First-principles data

At the r2SCAN level, a (0001)-oriented hexagonal Zr$_5$Al$_3$ surface (No. 193) (terminated by half a plane of Zr over Zr$_3$Al$_3$) shows a tensile surface stress averaged over directions of 1.2 N/m.
According to r2SCAN+rVV10 with HSE06 band edges, Ag vacancy in Ag3VSe3S (R3m) (in the growth that favours it most) has a formation energy with Fermi level in mid gap of -0.03 eV.
At the r2SCAN level, a (100)-oriented tetragonal PrOs$_4$B$_4$ surface (No. 86) (terminated by half a plane of Pr over Os) shows a tensile surface stress averaged over directions of 0.5 N/m.
According to r2SCAN, a (110)-oriented orthorhombic Ba$_3$Sn$_5$ surface (No. 63) (terminated by Sn over Sn and 2 Ba) has a tensile surface stress averaged over directions of 0.0 N/m.
According to r2SCAN, the (100) surface of YGaO3 (C2/c) (ending in Ga over O and 2 O, from the bulk band edges) has an ionization potential of 7.82 eV.
According to HSE06, S$_{N}$ in orthorhombic CH$_{10}$AlFN$_2$O$_6$P$_2$ (No. 63) has a transition level above valence band (+1/-1) of 4.16 eV and a transition level below conduction band (+1/-1) of 3.18 eV.
At the r2SCAN+rVV10 with HSE06 band edges level, O$_{Te}$ in tetragonal digallium pentatelluride (No. 87) (8h site at (0.19, 0.33, 0), under the most favorable growth conditions for the defect) shows a formation energy with Fermi level in mid gap of 1.67 eV.
According to PBE0, Fe$_{Ga}$-Li$_{i}$ in beta-gallium(III) oxide (No. 12) has a transition level above valence band (+2/+1) of 0.69 eV and a transition level above valence band (+1/0) of 3.49 eV.
According to r2SCAN+rVV10, Na3NdSc2Te6 (C2/m) (remark: 4f levels left out) has an energy above hull of 12 meV/atom, a density of 4.94 g/cm³ and a formation energy with spin-orbit coupling of -1.441 eV/atom.
According to r2SCAN+rVV10 with HSE06 band edges, N$_{S}$ in orthorhombic hafnium trisulfide (No. 63) (on the 8g position, fractional coordinates 0.2, 0.91, 0.25) has a zero phonon line (hole capture at charge -1) of 1.02 eV, a relaxation energy (hole capture at charge -1) of 0.50 eV, a mean phonon energy (hole capture at charge -1) of 34 meV, a lower bound on the Huang Rhys factor (hole capture at charge -1) of 14.6, a classical barrier to nonradiative capture (hole capture at charge -1) of 0.14 eV and an emission peak if radiative (hole capture at charge -1) of 0.52 eV.
According to r2SCAN, a (01-12)-oriented rhombohedral lithium hexafluoroantimonate surface (No. 148) (terminated by F over 2 F) has a filled surface states above valence top of 0.32 eV and a tensile surface stress averaged over directions of 0.2 N/m.
According to r2SCAN+rVV10, a (100)-oriented β-selenium dioxide surface (No. 26) (terminated by half a plane of SeO over O) has a surface energy of 0.44 J/m².